Calculated properties

## SnGeSi2O8 in Imm2
SevenNet-0 (machine-learned potential) results
remark: doubtful: the cell and its end members may not have kept one structure
excess enthalpy over a mechanical mixture of I41md GeSiO4 and I41md SnSiO4: 19.68 meV per atom